{"formula": "InSnGeTe3", "sg": "P3m1, trigonal", "xc": "DFT-r2SCAN", "shear modulus G [GPa]": 21, "Young's modulus [GPa]": 55}
{"formula": "Al2MoO6", "sg": "P42/mnm", "xc": "DFT-r2SCAN", "shear modulus G [GPa]": 136, "Young's modulus [GPa]": 341}
{"formula": "ordered Mg0.8Cd0.2Sb2", "sg": "I41, tetragonal", "xc": "r²SCAN+rVV10", "shear modulus G [GPa]": 15, "Young's modulus [GPa]": 39}
{"formula": "CdZnTe2", "sg": "I-42d", "xc": "r²SCAN+rVV10", "shear modulus G [GPa]": 19, "Young's modulus [GPa]": 49}
{"formula": "Ba3CaPd3Si20", "sg": "Pm-3n, cubic", "xc": "DFT-r2SCAN", "shear modulus G [GPa]": 32, "Young's modulus [GPa]": 85}
{"formula": "MoAlGe2", "sg": "P42/mnm", "xc": "DFT-r2SCAN", "shear modulus G [GPa]": 58, "Young's modulus [GPa]": 149}
{"formula": "half-Heusler YAuSn", "xc": "DFT-r2SCAN", "shear modulus G [GPa]": 46, "Young's modulus [GPa]": 117}
{"formula": "Ca4CrV3O12", "sg": "P-1, triclinic", "xc": "r²SCAN+U", "shear modulus G [GPa]": 106, "Young's modulus [GPa]": 268}